Computed values

At the r2SCAN level, Ir4Ge3Si (space group Pm, no. 6) shows a volume of 15.3 Å³ per atom.
At the r2SCAN level, K2LiMnH6 (space group P-3m1, no. 164) shows a volume of 13.4 Å³ per atom.
At the r2SCAN+rVV10 level, Gd2SiAt2 (space group P-3m1) shows a volume of 34.5 Å³ per atom.
At the r2SCAN level, Bi2O2S (space group P-3m1, no. 164) shows a volume of 18.5 Å³ per atom.
At the r2SCAN level, YZnF5 (space group C2/c, no. 15) shows a volume of 14.5 Å³ per atom.
According to r2SCAN, TlCaBiO4 (space group Imma, no. 74) has a volume of 16.6 Å³ per atom.
According to r2SCAN, Ta2NbMo3 (space group P4/mmm, no. 123) has a volume of 16.6 Å³ per atom.
According to r2SCAN, Y2ScSe3 (space group Immm, no. 71) has a volume of 22.8 Å³ per atom.